Calculated properties

Task: estimate the harmonic transition-state theory on rev-vdW-DF2 result for the conversion of Ta(NH2)F* to Ta(HF)(NH)* on N-terminated ε-TaN(10-11) (remark: this method missed its lab check on barriers).
Answer: log10(k1/s⁻¹), forward step, T = 200 °C -12.0, log10(k1/s⁻¹), forward step, T = 300 °C -7.4, log10(k1/s⁻¹), forward step, T = 400 °C -4.2 and log10 of the reverse rate constant in s⁻¹ at 300 °C 10.4